intermetallic ScZnGa5 (P4/mmm) by WC -> density of states within about 0.2 eV of the Fermi energy 0.337 states/eV per atom
cobalt silicide Co4Si (I4/m), -1.5% uniaxial deformation along [001] by DFT-HSE06 -> density of states within about 0.2 eV of the Fermi energy 0.232 states/eV per atom, spin polarisation in the vicinity of the Fermi level 16.36 %, largest local magnetic moment (spin contribution) 1.820 μB, strain energy per atom 0.908 meV per atom, σ_uniaxial (tensile > 0) -1.623 GPa
intermetallic VMo (Imma) by DFT-HSE06 -> density of states within about 0.2 eV of the Fermi energy 0.580 states/eV per atom, average band velocity magnitude at E_F 5.986 10⁵ m/s
barium aluminum silver germanide BaAlAgGe2 (I-4m2) by DFT-HSE06 -> density of states within about 0.2 eV of the Fermi energy 0.191 states/eV per atom